DFT results

Mo(110)-(2×1)-O, 0.5 ML O in threefold hollow sites, one impact of a neutral 15 eV Ar atom, θ = 0°, impact point 0.1 Å from the centre of the largest gap among the topmost atoms, trajectory 1.57 Å from Mo 0.1 Å beneath the top and 1.60 Å from Mo 0.1 Å beneath the top, T = 0 K by r2SCAN molecular dynamics (remark: not checked against measurements; one trajectory, not a mean) -> number of substrate bonds left broken 0.00
freestanding monolayer h-BN, one impact of a neutral 35 eV Ar atom, incident along the normal, on a line that passes 0.71 Å from B at the top and 0.73 Å from N at the top, slab at 0 K by r2SCAN molecular dynamics (remark: not checked against measurements; one trajectory, not a mean) -> number of substrate bonds left broken 0.00